DFT results

When aqueous-phase scission of the silicon–germanium bond in Si(GeH3)(OH)2-GeH3 (a molecular model for SiGe) by the F⁻ ion (3 further explicit waters, etchant at 1 mol/L, associative path) is calculated with ωB97M-V/SMD//B3LYP-D4 (remark: this method missed its lab check; the change with temperature is unreliable; ωB97M-V's barriers for Ge and SiGe are far above those from measured etch rates), the overall free-energy barrier ΔG‡ (80 °C, largest climb from the reactants or any earlier minimum) is 52.4 kJ/mol and the log10 of the pseudo-first-order Eyring rate constant per bond in s⁻¹ at 80 °C and 1 mol/L etchant is 5.1.

When Zr substituting for Ir at the (110) antiphase boundary in IrAl [Pm-3m] (with a shift of 1/2[1-11], after sliding sideways from the ideal structure) is calculated with DFT-r2SCAN, the magnetic moment of Zr far from the fault is 0.81 μB.

When the gas-phase reaction Mo(NH2)4 → Mo(NH2)3 + NH2 is calculated with ωB97M-V//PBE0-D3(BJ) (remark: not checked against measurements), the bond dissociation enthalpy (BDE) at 298 K is 296.9 kJ/mol, the ΔG (298 K, 1 bar) is 242 kJ/mol, the ΔG (500 K, 1 bar) is 204 kJ/mol and the ΔG (700 K, 1 bar) is 166 kJ/mol.

We ran ωB97M-V/SMD//B3LYP-D4 on the initial intermediate in aqueous-phase B–N bond breaking by HF2⁻ in the B(OH)2–NHSiH3 cluster model of SiBN (3 further explicit waters, etchant at 1 mol/L, associative path; at this point: adduct) and found that its Wiberg bond index of the B–N bond to the leaving group is 0.84, its intrinsic atomic orbital partial charge on the central boron atom is 0.89 e, its IAO charge on the leaving N is -1.04 e and its WBI(B–F, new bond) is 0.69.

When a Cl atom (bonded to 3 Mo of the surface) of reacted BCl3 (split into BCl2 (on Mo and O) and Cl (on Mo)) on Mo(110), with half a layer of O in threefold hollows (2×1) (coverage 0.89 per nm²) is calculated with PBEsol ΔSCF on r2SCAN+rVV10 geometries (remark: its lab check passed, but had no case like this; other products may be lower), the binding energy of the Cl 2p3/2 photoemission line (zero at the Fermi level, calibrated using one measured line) is 199.03 eV.

When Pt_i diffusion in beta-Ga2O3 (path: the lowest for long-range travel along one line, charge +2) is calculated with DFT-HSE06 (remark: a rival form or path lies close; not checked against measurements), the lowest principal component of the activation elastic dipole tensor, transition state minus the orientation average of the ground state (positive if the crystal expands) is -8.2 eV, the ΔP_2 (ΔP_1 ≤ ΔP_2 ≤ ΔP_3), principal values of the saddle-point elastic dipole minus the orientation-averaged ground-state dipole, positive = expansive is 3.0 eV and the maximum eigenvalue of the elastic dipole difference P_saddle − ⟨P_gs⟩, with ⟨ ⟩ the average over orientations (positive = expansive) is 8.0 eV.

When an O atom (of a hydroxyl; neighbours Zn at 2.02 Å (which has 4 O), In at 2.13 Å (5 O), In at 2.38 Å (5 O); H at 0.970 Å; 0.97 Å from the defect) at interstitial H (charge +1; as a hydroxyl; nearest metals Zn at 2.5 Å, In at 2.5 Å, Zn at 2.7 Å, In at 2.8 Å and Ga at 3.5 Å) in non-crystalline In–Ga–Zn oxide with [In]:[Ga]:[Zn] = 3:1:2 (1 eV broadening, energy scale calibrated to ZnO's measured peak) is calculated with r2SCAN with a full core hole (remark: not checked against measurements; a learned potential made the glass; includes a lasting rearrangement of the glass), the cross section at the 1st of 4 maxima in the O K-edge NEXAFS spectrum is 1.79 Mb, the X-ray absorption cross-section σ at the 2nd of 4 O K-edge peaks is 0.59 Mb, the maximum cross-section of the 3rd of 4 peaks in the O K-edge absorption spectrum is 0.64 Mb and the photoabsorption cross-section σ at O K-edge peak 4 of 4 is 0.46 Mb.

We ran r2SCAN+rVV10 on the reaction SiH4(g) + H* → SiH3* + H2(g) (exchange with a surface group; the two bonds swap partners) at a surface Ge atom next to Ge on hydrogen-passivated silicon (001) surface with 2×1 periodicity (2.36 nm² cell) and found that its ΔE_ZPE of the intrinsic activation barrier (adsorbed state → TS) is -0.06 eV, its difference in zero-point energy between the transition state and the separated reactants is -0.02 eV, its ΔZPE_ads before reaction is 0.04 eV and its difference in zero-point energy between the separated products and the separated reactants (products minus reactants) is -0.09 eV.

We ran RPBE on Te diffusion along the Σ9 (221)[1-10] symmetric tilt grain boundary in fcc Ag (remark: the same calculation in r2SCAN missed its lab check) and found that its energy of Te in the substitutional position above its ground-state configuration there is 0.00 eV, its relative energy of the substitutional Te–vacancy pair on Ag sites, referenced to the most stable Te state there is 0.14 eV and its ΔE_int for Te (interstitial or interstitialcy, relative to the most stable Te state there) is 0.66 eV.

We ran DFT-r2SCAN on an O atom (bonded to 1 In and 2 Ga; 3.99 Å from the defect) at interstitial H (charge -1; as H on metal; nearest metals Zn at 1.6 Å, In at 2.1 Å, Zn at 2.8 Å, In at 3.0 Å and Ga at 3.3 Å) in amorphous InGaZnO4 (remark: not checked against measurements; a learned potential made the glass; usually not the lowest form at this charge; without the cell's charged background, about 0.2 eV higher per unit of positive charge; with the core hole its sign may differ) and found that its initial-state ΔBE(O 1s) vs. the O mean in the defect-free film is 0.09 eV and its initial-state contribution to the O 1s binding energy shift, referenced to the same atom with no defect present is 0.06 eV.

When polar orthorhombic (Pca21) Hf0.5Zr0.5O2 with Ce on 9.38% of the cation sites (stress-free, one quasi-random Zr15Hf14Ce3O64 cell, uniform polarization reversal through the tetragonal structure) is calculated with DFT (LDA) (remark: the same calculation in r2SCAN+rVV10 missed its lab check; real films switch at far lower fields), the intrinsic coercive field for forward switching, from the steepest slope of the energy path is 10.6 MV/cm and the intrinsic E_c from the steepest slope of the path (backward) is 9.9 MV/cm.

When a slab model of the orthorhombic Pca21 ZrO2 (010) surface (free-standing, 6 cation layers) (polar axis c, at +3% biaxial strain, bare) is calculated with LDA on r2SCAN+rVV10 geometries (remark: not checked against measurements), the parent-crystal energy at the film's strain, referenced to the bulk monoclinic P21/c phase at zero strain is 153.8 meV per cation.

When the gas-phase dissociative electron attachment e⁻ + AlMe2(OSiMe3) → AlMe(OSiMe3)⁻ + CH3 is calculated with PBE0-D3(BJ)//ωB97X-D3(BJ) (remark: not checked against measurements), the thermodynamic threshold energy at 0 K is 2.35 eV.

When the gas-phase dissociative ionization e⁻ + Hdmap → dmap⁺ (rearranged) + H + 2 e⁻ (parent molecule: 1-dimethylamino-2-propanol, dmap: 1-dimethylamino-2-propoxyl radical) is calculated with CCSD(T)//ωB97X-D3(BJ), the thermodynamic threshold energy at 0 K is 9.21 eV.

We ran r2SCAN+rVV10 on r2SCAN geometries on one impact of a neutral 25 eV Ar atom on Si(100)-(2×1), with one F on each dimer atom (incident along the normal, on a line that passes 1.28 Å from F 1.5 Å above the top and 1.26 Å from Si at the top, slab at 0 K) (remark: not checked against measurements; one trajectory, not a mean) and found that its residual energy change ΔE (relaxed slab and departed species at rest minus unperturbed slab and free projectile) is 1.73 eV.

We ran r2SCAN+rVV10 on rescaled rev-vdW-DF2 geometries on inward migration of atomic carbon at the (110) surface of tungsten (1.8 C atoms/nm², from its most stable site on the surface to that up to 2.15 Å deep) and found that its E_a (overall, without ZPE) is 2.48 eV.

When the (10-10) 180° domain wall in wurtzite Al0.741Mg0.130Zr0.130N (the zigzag inversion boundary IDB*, one random arrangement of 216 sites) is calculated with r2SCAN+rVV10 (remark: not checked against measurements), the domain wall energy is 170 mJ/m² and the mean barrier for sideways motion of the flat domain wall by one step is 339 mJ/m².

We ran CCSD(T)//PBE0-D3(BJ) on the gas-phase reaction Fe(cod)(CO)3 → Fe(cod)(CO)2 + CO (cod: 1,5-cyclooctadiene) and found that its bond dissociation enthalpy (BDE) at 298 K is 145.1 kJ/mol.

When amorphous SiO2 with one added V atom (charge 0, mean over cells' lowest sites) is calculated with DFT-r2SCAN (remark: this method missed its lab check; a learned potential made the glass), the NN distance around V is 1.92 angstrom.

When the etch reaction LaCl3(s) + TMEDA(g) → LaCl3(TMEDA)(g) (TMEDA = tetramethylethylenediamine) of bulk LaCl3 [P63/m] is calculated with ωB97M-V//r2SCAN+rVV10 (remark: only r2SCAN+rVV10 has a lab check's verdict), the overall reaction energy per atom removed is 1.47 eV.

We ran B2GP-PLYP-D3(BJ)//ωB97X-D3(BJ) on gaseous IrCp(CO)(PMe3) (name: carbonyl(cyclopentadienyl)(trimethylphosphine)iridium) (remark: not checked against measurements; the ion is at best metastable; a dipole-bound anion wouldn't show in this basis) and found that its adiabatic EA is -0.36 eV.

We ran r2SCAN + Boltzmann transport with a constant mean free path on Ir2ZnB2 [I4/mmm] (r2SCAN structure) (remark: not checked against measurements) and found that its orbital contribution to the transverse MR ratio (3-axis avg., B·λ = 100 T·nm) is 3.4 %, its orbital contribution to the transverse MR ratio (3-axis avg., B·λ = 1000 T·nm) is 97 %, its orbital magnetoresistance with field parallel to current (average of three axes, B times mean free path = 100 T nm) is 1.5 % and its orbital magnetoresistance with field parallel to current (average of three axes, B times mean free path = 1000 T nm) is 18 %.

We ran ωB97X-D3(BJ) on gaseous GaH2Ph⁺ (doublet, cation of: dihydrido(phenyl)gallium) and found that its zero point energy (ZPE) is 2.784 eV.

We ran r2SCAN+rVV10//rev-vdW-DF2 on the surface reaction CCO_ads → CO_ads + C_ads over Ru(10-15) (remark: the same calculation in rev-vdW-DF2 missed its lab check) and found that its barrier height from the adsorbed reactant to the transition state is 0.64 eV.

We ran CCSD(T)//ωB97X-D3(BJ) on fragmentation of a free Zr(OH) molecule into Zr⁺ + OH⁻ by inelastic electron scattering (remark: not checked against measurements; an atom's spin-orbit lowering may be too small) and found that its thermodynamic threshold energy at 0 K is 10.14 eV.

We ran RPBE on rescaled r2SCAN geometries on one P atom captured by the Sc monovacancy in Al3Sc [Pm-3m] (P next to 8 Al and 1 Sc) (remark: not checked against measurements) and found that its binding energy E_b between the vacancy and the P interstitial (zero-point vibrations omitted, positive if binding is favourable) is 1.38 eV and its E_b(P–vacancy) for interstitial P (positive = bound, incl. r²SCAN ZPE) is 1.39 eV.

When a Zn atom (bonded to 5 O; to 4 O without the defect; 2.46 Å from the defect) at interstitial H (charge -1; as a hydroxyl; nearest metals Zn at 2.5 Å, In at 2.8 Å, In at 2.8 Å, Ga at 3.0 Å and Ga at 3.1 Å) in non-crystalline In–Ga–Zn oxide with [In]:[Ga]:[Zn] = 4:1:1 is calculated with DFT-r2SCAN (remark: not checked against measurements; a learned potential made the glass; it may ionize in a larger cell; metals trap two of the electrons, and in HSE06 such forms are almost never as stable as charge +1; without the cell's charged background, about 0.2 eV higher per unit of positive charge; with the core hole its sign may differ), the initial-state ΔBE(Zn 1s) vs. the Zn mean in the defect-free film is -0.22 eV and the initial-state contribution to the Zn 1s binding energy shift, referenced to the same atom with no defect present is 0.06 eV.

We ran HSE06-D3(BJ)//r2SCAN+rVV10 on the reaction H2S(g) → SH* + H* (dissociative adsorption; SH goes to the In atom and H to the P atom) at two top atoms that surface each other across a trough (bare In and bare P) on clean InP(110) (1.47 nm² cell) (remark: r2SCAN+rVV10 missed its lab check on barriers) and found that its E(TS) − E(adsorbed reactants) is 0.25 eV, its energy of the transition state with respect to the infinitely separated reactants is -0.72 eV and its backward energy barrier is 0.31 eV.

We ran ωB97X-D3(BJ) on gaseous TiOCl (name: chlorooxotitanium) and found that its zero point energy (ZPE) is 0.099 eV.

When the reaction Ta(N(CH3)2)2(NH2)* → Ta(HN(CH3)2)(N(CH3)2)(NH)* on N-terminated ε-TaN(10-11) is calculated with optB88-vdW//rev-vdW-DF2 (remark: this method puts whole depositions too far uphill), the reaction energy at infinite separation of the adsorbed species is -0.14 eV.

When SiH3N(CH3)2 adsorbed on Si-terminated t-MoSi2(112) is calculated with rev-vdW-DF2, the ΔE_ZPE,ads is 0.06 eV, the net charge of the adsorbed species by Bader analysis is -0.06 e, the adsorption-induced work function change at a coverage of one adsorbate per 1.24 nm² is -0.99 eV and the largest harmonic frequency of the adsorbed species is 3028 cm^-1.

When the gas-phase dissociative ionization e⁻ + tBu-amd → (CH3)3CNCNC(CH3)3 + CH3⁺ + 2 e⁻ (parent molecule: the neutral radical of the N,N'-di-tert-butylacetamidinato ligand) is calculated with r2SCAN-D4//ωB97X-D3(BJ) (remark: not checked against measurements), the thermodynamic threshold energy at 0 K is 10.65 eV.